Simulation summary

Task: estimate the r2SCAN result for Sn₂PdNi₂ [P3m1, #156].
Answer: volume 16.3 Å³/atom

Q: What does PBEsol0 give for GaY₂Sc₂N₅ [R3̄m, #166]?
A: The volume is 11.9 Å³/atom.

Task: estimate the r2SCAN result for Cd₃Mg₃S₄Se₂ [P3m1, #156] (+3% (0001) biaxial strain).
Answer: conduction-band effective mass 0.21 mₑ

Q: What does MACE-MPA-0 (machine-learned potential) give for La₂CaGeO₆ [R3̄, #148] (remark: without LO-TO splitting)?
A: The highest phonon wavenumber at q = 0 (without LO–TO splitting) is 610 cm^-1.

Q: What does HSE06+D3(BJ) give for C6H2B2Cl2O4 [P-1] (remark: doubtful)?
A: The direction-averaged hole mass m_h (harmonic mean) is 2.182 mₑ.

Task: estimate the PBEsol result for ordered Cd₀.₇₅Zn₀.₂₅Te [P4̄3m, #215].
Answer: volume 32.6 Å³/atom

Task: estimate the LDA (VWN) result for TiNb₇ [I4/mmm, #139].
Answer: density of states N(E) averaged over approximately E_F ± 0.2 eV 1.641 states/eV per atom

Task: estimate the PBEsol result for CoPd₂TiSi₄ [Pm, #6].
Answer: density of states N(E) averaged over approximately E_F ± 0.2 eV 0.452 states/eV per atom

Task: estimate the PET-MAD-S 1.6 (machine-learned potential) result for Sr₂AgLiTe₂F₂ [P4̄m2, #115].
Answer: Hill shear modulus 23.80 GPa, VRH Young's modulus 61.26 GPa, elastic tensor component C11 93.79 GPa, elastic tensor component C12 22.81 GPa, elastic tensor component C13 35.84 GPa and elastic tensor component C33 59.43 GPa

Q: What does revTPSS give for ordered Sn₀.₅Ge₀.₅ [C2/m, #12] (-1.2% (010) biaxial strain)?
A: The volume is 22.1 Å³/atom.

Q: What does PBEsol give for Ga₆ZrMg [C2/m, #12] (C2/m atomic arrangement)?
A: The volume is 17.0 Å³/atom.

Task: estimate the PBEsol result for Cr3Si-type Nb₃Si (+2.4% uniaxial deformation along [001], cell otherwise fixed).
Answer: density of states N(E) averaged over approximately E_F ± 0.2 eV 1.292 states/eV per atom and σ_uniaxial (tensile > 0) 6.748 GPa